Computed values

sinoite (disilicon dinitride oxide), Al incorporated on the Si sublattice complexed with B incorporated on the Si sublattice, charge +1, spin 3/2, about C1 symmetry, nucleus: N with 1 B at 1.66 Å and 2 Si at 1.81 to 1.82 Å, 2.58 Å from the atom with the most spin / PBEsol on HSE06 geometries / ¹⁴N Fermi contact hyperfine constant: 5.63 MHz / ¹⁴N anisotropic hyperfine constant b (A∥ = a + 2b): 8.12 MHz / ¹⁴N NQCC: 1.53 MHz / N↑ − N↓ in the atom's Voronoi cell: 0.540 electrons
c-CH<sub>2</sub>CH<sub>2</sub>CH<sub>2</sub>CH<sub>2</sub>CH<sub>2</sub>CH<sub>2</sub>CH<sub>2</sub>CH<sub>2</sub>/Pt(111) / rev-vdW-DF2 / zero-point energy change on adsorption (ΔZPE): -0.08 eV / Bader net charge Q<sub>ads</sub>: 0.11 e / ΔΦ upon adsorption (1 adsorbate per 1.29 nm²): -0.69 eV / largest harmonic frequency of the adsorbed species: 2974 cm-1
H_i close to the Ge(001)–Al<sub>2</sub>O<sub>3</sub> boundary, 3.9 Å into the Ge from interface 1, the upper (001) face of Ge against Al<sub>2</sub>O<sub>3</sub>, bonded to 2 Ge at charge +1, bonded to 1 Ge at charge -1 / HISS (remark: one site in one model; shallow levels aren't counted) / stable charge state q for E<sub>F</sub> = E<sub>V</sub> (Ge): 1 e / stable charge state with the Fermi level at the conduction band minimum of Ge: -1 e
the aqueous cleavage of the Si-O bond of Si(OH)3-OGe(OH)3 (a cluster model of SiGe's oxide) by HF with H3PO4, 3 further explicit waters, etchant at 1 mol/L, its parts already together, an alternative to the lowest path found, associative path / PBE0-D3(BJ)/SMD//B3LYP-D4 (remark: this method missed its lab check) / Gibbs free energy barrier at 25 °C (largest rise from the reactants or any preceding minimum): 59.4 kJ mol⁻¹